| Crystal | System | Theory | Remark | Result |
|---|---|---|---|---|
| gas-phase dissociative ionization e⁻ + FeCpCl → FeCl + Cp⁺ + 2 e⁻ | - | r2SCAN-D4//ωB97X-D3(BJ) | not checked against measurements; a ground state's spin is unsure | thermodynamic threshold (T = 0 K) 11.99 eV |
| Co(CO)2(NO) on Co(0001) | - | optB88-vdW//rev-vdW-DF2 | the same calculation in rev-vdW-DF2 missed its lab check; some starts fell apart, so it may be short-lived | formation energy (reference states: Co(s), CH4(g), H2O(g), NH3(g), H2(g)) 4.42 eV |
| Si40C44H60 model of a-SiC:H at 42 at% H | reaction Si-CH3 + HF → Si-F + CH4 of one molecule with one Si-CH3 bond, lowest identified by screening such bonds | PBE0-D3(BJ) on r2SCAN+rVV10 geometries | the same calculation in r2SCAN+rVV10 missed its lab check on reaction energies; the glass is a bond-switching model | reaction energy E_rxn (w.r.t. the isolated molecule and bare glass, by-product outgassed, negative if downhill) -1.68 eV |
| wurtzite cadmium(II) selenide | point defect Cr_{Cd} | r2SCAN+rVV10 | - | minimum Cr–Se interatomic distance in charge state +1 2.44 angstrom; Cr dopant offset from the lattice site at q = +1 0.07 angstrom; minimum Cr–Se interatomic distance in charge state 0 2.52 angstrom; Cr dopant offset from the lattice site at q = 0 0.03 angstrom |
| Al at the coincidence-site interface formed by Ru(0001) and WC-structure TaN(0001) with Ta termination | 1 solute per 1.01 nm², 16:13 surface unit cell match, twist angle 13.9°, TaN strain 2.2% and 2.2% | r²SCAN | not checked against measurements; an idealized interface, with no sites tried inside the TaN | lowest segregation energy, referenced to a substitutional site in bulk Ru (negative values favour segregation) -0.32 eV |
| dissociation of surface-bound cyclo[C(CH2CH3)CH2CH2CH2CH2] into cyclo[C(CH2CH3)CH2CH2CH2CH]* and H* on NiSi2(111) terminated by Si | - | rev-vdW-DF2 | - | d(C–H) at the transition state for the bond being cleaved 1.91 angstrom; magnitude of the TS imaginary frequency with the slab atoms held fixed 500 cm⁻¹; net Bader charge of the adsorbate at the transition state -0.68 e; zero-point vibrational energy correction to the forward reaction barrier -0.20 eV |
| amorphous 10:1:1 indium-gallium-zinc oxide | In atom (neighbours O at 2.03, 2.10, 2.19 and 2.31 Å; H at 1.85 Å; nearest metal Ga at 3.16 Å; 1.85 Å from the defect) at an O vacancy holding one H (charge +1; as H on metal; the missing O was bonded to 4 In; nearest metals In at 2.0 Å, In at 2.3 Å, In at 2.6 Å, In at 2.7 Å and Ga at 3.4 Å) | r²SCAN | such values missed their lab check, which had only other elements; a learned potential made the glass | ¹¹⁵In C_Q -273 MHz; EFG asymmetry parameter η 0.37 |
| amorphous indium zinc oxide with an atomic In:Zn ratio of 1:3 | O atom (bonded to 5 Zn at 1.91 to 2.47 Å), pristine structure from quench run 3 | HSE06 on r2SCAN geometries | such values missed their lab check; a learned potential made the glass | ¹⁷O NMR quadrupolar coupling parameter C_Q -4.16 MHz |
| (111) face of silicon with one OH grafted onto each outermost silicon atom | band of the torsion of OH bonded to Si (mixed with the motion of the slab's own bonds; 6 modes per cell), 1.2 nm² supercell | GGA-PBEsol | not checked against measurements; an idealized termination; rough, from few k-points | IR intensity per cell summed over both in-plane directions 0.6 km/mol |
| intermediate in the aqueous oxidation of the Si-Si bond of Si(OH)3-SiH3 (a cluster model of silicon) by H2O2 with NH3 | 3 further explicit waters, etchant at 1 mol/L, its parts already together, multistep oxidation; at this point: adduct | B3LYP-D4/C-PCM | - | internuclear distance of the scissile Si–Si bond to the leaving group 2.374 angstrom |
| germanium | Vac_{Ge}-H_{i} associate, total magnetic moment 1 μB for q = -2 and 0 μB for q = -3 | r²SCAN | less sure for a partly filled level; one charge would lose its carrier to a band; depends on the cell's size; this method missed its lab check | (-3/-2) charge transition level above the VBM 0.49 eV; (-3/-2) charge transition level below the CBM -0.05 eV |
| adlayer of 1,5-cyclooctadiene on the Ir(111) surface | 1.61 nm² cell, cod: 1,5-cyclooctadiene | r2SCAN+rVV10//rev-vdW-DF2 | not checked against measurements | average E_ads at 0.6 adsorbates/nm², negative for exothermic adsorption -2.59 eV; average E_ads at 1.2 adsorbates/nm², negative for exothermic adsorption -2.47 eV; average E_ads at 1.9 adsorbates/nm², negative for exothermic adsorption -2.40 eV; average E_ads at 2.5 adsorbates/nm², negative for exothermic adsorption -2.16 eV; average E_ads at 3.1 adsorbates/nm², negative for exothermic adsorption -2.09 eV |
| bare Ta(110) surface | ordered monolayer of the thiol C6H6S (R-SH → RS* + ½ H2, R = phenyl) | optB88-vdW on rev-vdW-DF2 geometries | not checked against measurements; a small difference, which magnifies errors | differential reaction energy per molecule from 4.35 to 5.21 molecules/nm² (negative = favorable) -2.1 eV |
| the product complex of the gas-phase reaction MoO2Br2 + Si(OCH3)(OSiH3)3 → MoO2(OSi(OSiH3)3)Br + CH3Br | singlet; second reactant: a molecular model of a methoxy group; surface modeled: silica | PBE0-D3(BJ)//ωB97X-D3(BJ) | not checked against measurements | relative enthalpy ΔH at 298 K (isolated reactants taken as zero) -53.2 kJ mol⁻¹ |
| MoBr4 adsorbed on the Si-terminated Mo3Si(110) surface | - | detailed balance with unit sticking on RPBE//rev-vdW-DF2 | the same calculation in rev-vdW-DF2 missed its lab check on binding energies | log10(k_des/s⁻¹) at 200 °C 1.1; log10(k_des/s⁻¹) at 300 °C 4.1; log10(k_des/s⁻¹) at 400 °C 6.2 |
| a free-standing (112) film of 5 cation layers cut from tetragonal (P42/nmc) ZrO2 | indexed on a 3.6 × 3.6 × 5.2 Å cell, bare, held to its symmetry | one-shot HSE06 on r2SCAN+rVV10 orbitals and geometries | not checked against measurements | E(parent bulk) − E(monoclinic P21/c bulk) 96.6 meV per cation |